Crystal & Symmetry & Case & Method & Cubic force at classical thermal amplitudes (% of harmonic) & Percent 4-phonon contribution to τ⁻¹ of heat-carrying phonons & Percentage of lattice thermal conductivity from wave-like tunnelling \\
\hline
Ge2Hf3 & P4/mbm & absolute temperature 300 K & r2SCAN meta-GGA & 12 & 3 & 1 \\